DFT results

With DFT-HSE06, we obtain for an added N atom (bonded to 2 O at 1.23 to 1.25 Å and 1 Zn at 2.21 Å; 0.9 Å into the amorphous InGaZn4O7 from the interface) at an O vacancy with added NH (charge +6; 1.6 Å into the amorphous InGaZn4O7 from the interface) in a stack of amorphous HfO₂ on an amorphous InGaZn₄O₇ substrate (remark: one small model of the interface; includes a wider rearrangement of the stack; an unsure alignment; atoms move off their sites; the passivant doesn't stay bonded at the defect) an intrinsic-atomic-orbital (IAO) charge of N (ground state) of 0.28 e.

With DFT-HSE06, we obtain for an N atom (bonded to 1 H at 1.03 Å and 3 Si at 1.84 to 1.90 Å; bonded to the added H; 0.8 Å into the 4H-SiC from the interface) at interstitial H (charge +1; 0.1 Å into the amorphous SiO2 from the interface) in a stack of nitrided SiO₂ film on a 4H-SiC(11-20) substrate (remark: one small model of the interface) an intrinsic-atomic-orbital (IAO) charge of N (ground state) of -0.89 e.

With DFT-HSE06, we obtain for an N atom (bonded to 3 Si at 1.69 to 1.75 Å; 4.0 Å from the defect's centre; 0.4 Å into the amorphous Si4O5N2 from the interface) at a regular Si-Si bond with added 2 H (charge 0; 1.0 Å into the Si from the interface) in a stack of Si4O5N2 on Si(001) (remark: one small model of the interface; a bond of the stack has broken) an intrinsic-atomic-orbital (IAO) charge of N (ground state) of -1.15 e.